According to r2SCAN with HSE06 band edges, interstitial Ag in rutile MgF2 (P42/mnm) (remark: a lower state may be missing; less sure for a partly filled d or f shell; the host's gap may be too narrow; the guest may have taken a host atom's site) has a transition level above valence band (+1/-1) of 7.26 eV and a transition level below conduction band (+1/-1) of 2.21 eV.
At the BEEF-vdW on rev-vdW-DF2 geometries level, an ordered monolayer of the carboxylic acid C13H23F3O2 (R-COOH → RCOO* + H*, R = 12,12,12-trifluorododecyl, H* on a surface anion) on clean AlN(10-10) (packing density 2.59 molecules/nm², 2 per supercell) (remark: not checked against measurements) shows a reaction energy per molecule (from the uncoated surface and the gas, negative if favourable) of -5.15 eV.
At the LAK on r2SCAN geometries level, an O atom (bonded to 1 Ga and 3 Zn; 3.85 Å from the defect) at an O vacancy (charge +2; the missing O was bonded to 1 Ga and 3 Zn; nearest metals Zn at 2.1 Å, Ga at 2.3 Å, Zn at 2.5 Å, Zn at 2.7 Å and Zn at 2.9 Å) in amorphous Ga-Zn oxide (Ga:Zn = 1:2) (remark: such values missed their lab check; a learned potential made the glass; includes a lasting rearrangement of the glass; the sign means little, as η is near 1) shows a quadrupole coupling C_Q of ¹⁷O of 2.87 MHz.
According to DD-PBE0 on HSE06 geometries, a defect pair of a fluorine-on-oxygen substitution and a nitrogen-on-oxygen substitution (F(O)–N(O)) in m-zirconia (charge -1, spin 1/2, on the O site with 4 Zr at a mean 2.21 Å and the O site with 3 Zr at a mean 2.09 Å, about C1 symmetry, nucleus: Zr with 7 O at 2.08 to 2.26 Å, 3.24 Å from the atom with the most spin) has a net spin on the atom (in its Voronoi cell) of 0.177 electrons.
According to DFT (r2SCAN), strontium fluoride (Fm-3m) (fluorite lattice, pulled along [110], free to deform laterally and in shear) (remark: past the first instability in r2SCAN) has a volume change (at 15% tensile strain) of 7.8 %, a volume change (at 17.5% tensile strain) of 9.6 %, a volume change (at 20% tensile strain) of 11.4 %, a volume change (at 22.5% tensile strain) of 13.3 %, a volume change (at 25% tensile strain) of 15.2 % and a volume change (at 27.5% tensile strain) of 17.3 %.
At the r2SCAN+rVV10 level, an O vacancy near the interface of amorphous SiO2 on β-Ga2O3(-201) (5.1 Å into the amorphous SiO2 from interface 1, total charge 0, reaction: Si-Si + H2 → Si-H + H-Si) (remark: one path at one site in one model; the reactants have a lower arrangement; not checked against measurements) shows an energy of the initial state relative to the neutral site alone and H2 in the gas of 0.37 eV.
According to PBE0-D3(BJ)//ωB97X-D3(BJ), the gas-phase dissociative electron attachment e⁻ + TeCl(OtBu) → Te(OtBu) + Cl⁻ (remark: not checked against measurements) has a thermochemical threshold energy at 0 K of -0.75 eV.
At the RPBE on r2SCAN geometries level, Rh on Ta's site in Ta2N (P-31m) (rich limits set by the pure elements or spontaneous vacancies, ignoring other compounds) (remark: not checked against measurements) shows a solution energy (Ta-rich, Rh from bulk Rh) of 1.96 eV and a solution energy (N-rich, Rh from bulk Rh) of 0.78 eV.
According to DFT (r2SCAN), InP:As (F-43m, [As] = 1.2×10²¹ cm⁻³, 6.25% of the P sublattice) (neutral dopants in a periodic supercell, lattice constants fixed at the undoped r2SCAN+rVV10 values, without SOC) (remark: not checked against measurements) has a number of free carriers per dopant in the host's bands of 0.00.
According to r2SCAN on HSE06 geometries, a defect pair of a nitrogen-on-oxygen substitution and a sodium-on-magnesium substitution (N(O)–Na(Mg)) in magnesium oxide (charge 0, spin 1, about C2v symmetry, nucleus: N with 5 Mg at 2.19 to 2.22 Å and 1 Na at 2.24 Å, part of the defect and with the most spin) has a quadrupole coupling eQVzz/h of ¹⁴N of -6.88 MHz and a net spin on the atom (in its Voronoi cell) of 1.501 electrons.
At the PBEsol on r2SCAN+rVV10 geometries level, a freestanding (100)-oriented tetragonal Hf0.5Zr0.5O2 (P42/nmc) thin film with a thickness of 8 cation layers (3 O replaced (2 F for each) per 37 Å² surface cell per side, layer-by-layer Hf/Zr ordering, indices of the 3.6 × 3.6 × 5.2 Å bulk cell) (remark: not checked against measurements; the bare film is only metastable; it may have no barrier to the lower form; only metastable) shows an energy change from the bare film (per O replaced by 2 F, taking up HF and giving off H2O, negative if favorable) of -1.782 eV.
According to DD-PBE0 on r2SCAN geometries, an extra Ge atom in hydrogenated amorphous silicon carbide (SiC:H) with 42% H (charge 0, mean over cells) (remark: not checked against measurements; the glass is a bond-switching model; an electronic state is unsure) has a barrier to migrate 10 Å from its lowest site of 3.44 eV.
According to DFT (r2SCAN), a Ga atom (with a share of the trapped electrons; neighbours O at 1.86, 1.87 and 1.89 Å; H at 1.53 Å; nearest metal Zn at 2.90 Å; 1.53 Å from the defect) at an O vacancy with one H 3.9 Å away (charge -1; as H on metal; the missing O was bonded to 3 Ga; the metals nearest to the vacant site are Ga at 1.3 Å, Ga at 1.5 Å, Zn at 1.8 Å, Zn at 3.2 Å and Zn at 3.3 Å) in amorphous Ga-Zn oxide (Ga:Zn = 1:1) (remark: a learned potential made the glass; metals trap two of the electrons) has a gain of s electrons in the atom's sphere (relative to the same atom without the defect) of 0.09.
At the rev-vdW-DF2 level, adsorbed SiHCl3 on tetragonal MoSi2(112) (Si termination, 14.5 F/nm² preadsorbed) (lateral cell area: 1.24 nm²) (remark: this method missed its lab check on clean surfaces; the surface itself rearranges; the layer has a lower arrangement that the search missed; may include a further rebuilding of the surface) shows an adsorption energy (negative if bound) of -0.40 eV and a change in adsorption energy from the clean surface (positive if weaker) of 0.00 eV.
According to ωB97X-D3(BJ), the gas-phase reaction CpRh(C4H6) + CH3OH → Rh(CH2CHCHCH2)(CH3O) + C5H6 has an activation entropy at 298 K and 1 bar (from separated reactants, singlet path) of -161.9 J/(mol K) and a zero-point contribution to the activation enthalpy (from separated reactants, singlet path) of -10.5 kJ/mol.
According to r2SCAN+rVV10, the band of the bend of CH bonded to two C and W (mixed with the C-C stretch of CH bonded to two C and W; bend of CH bonded to two C and two W; the 3rd highest in wavenumber of 7 such; one mode per cell) at the reacting site after the step aniline → NHPh* + H* (aniline dissociates at a bond to H) on clean W(110) surface (A_cell = 1.1 nm²) (remark: such values missed their lab check in r2SCAN+rVV10; the product may have lower forms) has a harmonic wavenumber of 1076 cm-1 and a harmonic wavenumber with D in place of H of 797 cm-1.
According to HSE06-D3(BJ)//r2SCAN+rVV10, the reaction Ca* + 2 Hhfac(g) → Ca vacancy holding 2 H + Ca(hfac)2(g) at a top Ca atom (originally bonded to 5 O) on bare CaO(100) (1.37 nm² cell) (remark: r2SCAN+rVV10 missed its lab check on which materials etch) has an overall reaction energy per atom removed of -0.82 eV.
At the rev-vdW-DF2 level, the band of the bend of CH bonded to two C and Hf (mixed with the C-C stretch of CH bonded to two C and Hf; the highest in wavenumber of 6 such; 4 modes per cell) at the reacting site after the step O-H* + HfCp2Cl2 → O-Hf(C5H5)2Cl* + HCl on hydroxylated (-111) surface of monoclinic HfO2 with 2.3 terminal OH/nm² and 2.3 bridging OH/nm² (A_cell = 1.3 nm²) (remark: such values missed their lab check in r2SCAN+rVV10; the product may have lower forms) shows a harmonic wavenumber (intensity-weighted mean) of 1433 cm-1.
According to HISS, a molybdenum interstitial (Mo(i)) in corundum (alumina) (total magnetic moment 3 μB for q = +3 and 2 μB for q = +2) (remark: the same atoms are lower as another defect; such values missed their lab check) has an emission width at 0 K (electron capture at charge +3) of 0.77 eV and an emission width at 0 K (hole capture at charge +2) of 0.76 eV.
At the PW6B95-D3(BJ)//ωB97X-D3(BJ) level, the gas-phase oxidative addition Ir(EtCp)(CO) + SiH4 → IrH(EtCp)(SiH3)(CO) (remark: the same calculation in ωB97M-V missed its lab check on transition metals' reaction enthalpies; strong spin-orbit coupling is left out) shows a reaction enthalpy at 298 K of -286.8 kJ/mol.
According to RPBE, Co diffusion along the (20-21)[1-210] symmetric tilt grain boundary in hcp Ru (remark: the same calculation in r2SCAN missed its lab check) has an energy of the substitutional Co above the most stable state of Co there of 0.00 eV and an energy of the pair of substitutional Co and a vacancy on Ru sites above the most stable state of Co there of 1.72 eV.
According to ωB97M-V/SMD//B3LYP-D4, the cleavage of the Ge–Ge bond in the Ge cluster model Ge(GeH3)2F-GeH3 by aqueous OH⁻ (explicit solvation by 3 further H2O, 1 mol dm⁻³ etchant, by an associative mechanism) (remark: this method missed its lab check) has an electronic energy of the reactant complex relative to the separated reactants of -36.1 kJ/mol, an electronic energy of the first intermediate relative to the separated reactants (adduct) of -73.1 kJ/mol, an electronic energy of the second intermediate relative to the separated reactants (with the bond broken and a new group on the center) of -12.2 kJ/mol, an electronic energy of the third transition state relative to the separated reactants (H transfer) of 29.3 kJ/mol and an electronic energy of the product complex relative to the separated reactants of -50.3 kJ/mol.
According to r2SCAN-D4/SMD//B3LYP-D4, the aqueous cleavage of the Si-Si bond of SiHF-Si on an edge of a ten-atom cage cut from silicon and capped with H, as on a (100) face (a cluster model of silicon) by F⁻ with NH4⁺ (3 further explicit waters, etchant at 1 mol/L, its parts already together, an alternative to the lowest path found, associative path) (remark: this method missed its lab check; rough, as a constrained structure stands in for a saddle) has a Gibbs energy barrier at 25 °C (largest rise from the reactants or any minimum reached first) of 56.8 kJ/mol.
At the TASK on r2SCAN+rVV10 geometries level, the Au(001)/P4mm-PbZr0.5Ti0.5O3(001)/Au(001) junction in short circuit (16 cation planes thick, ending in (Zr,Ti)O2 below and PbO above, ordered alloy, fcc Au strained to fit the film, abrupt single-domain model, polarized toward the top interface) (remark: not checked against measurements; sensitive to the k-mesh) shows an out-of-plane electric field in the film (negative if it opposes the polarization) of -4.1 MV/cm.
According to DFT-PBEsol, interfacial S at coincident Ru(0001)/TaN(0001) (WC type, N-terminated) (1 solute per 1.01 nm², 16:13 surface unit cell match, twist angle 13.9°, TaN strain 2.2% and 2.2%) (remark: the same calculation in r2SCAN missed its lab check; an idealized interface, with no sites tried inside the TaN; the fracture surfaces are metastable) has a Rice-Wang change in the work of separation per solute atom (negative if embrittling) (solute on the TaN fracture surface) of -1.06 eV.
At the ωB97M-V/SMD//B3LYP-D4 level, the first transition state in the aqueous cleavage of the Zn-O bond of Zn(OH)(H2O)2-OGa(OH)2(H2O) (a cluster model of an oxide of In, Ga, Zn or Sn, such as IGZO or ITO) by HCl (3 further explicit waters, etchant at 1 mol/L, its parts already together, a path on which the metal first binds the new group; at this point: Zn-Cl forms) shows a Zn-O Wiberg bond order (bond to the leaving group) of 0.15.
According to r2SCAN+rVV10, a single Si adatom on Cu(110) has a distance to the nearest Cu atom (at the easiest hop's saddle) of 2.22 Å, a height above the clean surface's outermost atom (at the easiest hop's saddle) of 0.98 Å, a Bader charge (at the easiest hop's saddle) of 0.22 e and a magnitude of its Hirshfeld spin moment (at the easiest hop's saddle) of 0.00 μB.
At the transition-state theory on RPBE//r2SCAN+rVV10 level, the reaction O-H* + SiF4 → O-SiF3* + HF (first ligand exchange) on SiO2(101) (α-cristobalite, 4.9 single silanols/nm²) (lateral cell size 1.63 nm²) (remark: r2SCAN+rVV10 missed its lab check on barriers) shows a log10 of the rate of crossing the barrier in s⁻¹ (from the gas at 1 Torr, per free site, 100 °C) of -17.1, a log10 of the rate of crossing the barrier in s⁻¹ (from the gas at 1 Torr, per free site, 200 °C) of -13.4, a log10 of the rate of crossing the barrier in s⁻¹ (from the gas at 1 Torr, per free site, 300 °C) of -11.0 and a log10 of the rate of crossing the barrier in s⁻¹ (from the gas at 1 Torr, per free site, 400 °C) of -9.2.
At the HISS level, a mercury-on-titanium substitution (Hg(Ti)) in rutile (titanium dioxide) (μ_tot(q = 0) = 0 μB, μ_tot(q = -1) = 1 μB, q = -1 in a metastable atomic configuration) (remark: one charge is never the lowest (negative U); depends on the cell's size; this method missed its lab check) shows a transition level above valence band (0/-1) of 3.43 eV and a transition level below conduction band (0/-1) of 0.73 eV.
According to r2SCAN+rVV10 with HSE06 band edges, a potassium-on-antimony substitution (K(Sb)) in orthorhombic antimony selenide (Pnma) (at the 4c position, 6 × Se at ⟨d⟩ = 2.95 Å, under the growth limit most favourable to the dopant (Δμ_K = -2.57 eV, Δμ_Sb = -0.71 eV, zero = pure element)) (remark: not checked against measurements) has a formation energy with Fermi level at valence band top (charge 0) of 0.97 eV, a formation energy with Fermi level at valence band top (charge -1) of 1.64 eV, a formation energy with Fermi level at valence band top (charge -2) of 1.69 eV and a formation energy with Fermi level in mid gap of 0.28 eV.
According to optB86b-vdW on r2SCAN geometries, vacancy-mediated migration of cobalt in niobium disilicide (P6_222) (occupying the Si lattice site, associated with a missing Si atom) (remark: not checked against measurements) has a solute-vacancy binding energy (positive if they attract) of 0.22 eV.
According to DFT (r2SCAN), an O atom (bonded to 1 In, 1 Ga and 1 Zn; 3.14 Å from the defect) at interstitial H (charge -1; as H on metal; nearest metals Ga at 1.6 Å, Zn at 2.2 Å, Zn at 2.6 Å, Ga at 3.1 Å and Ga at 3.2 Å) in amorphous phase of In-Ga-Zn-O with 1:2:1 cation stoichiometry (remark: such values missed their lab check; a learned potential made the glass; usually not the lowest form at this charge; includes a lasting rearrangement of the glass) has a quadrupole coupling C_Q of ¹⁷O of 5.43 MHz and a field-gradient asymmetry η of 0.47.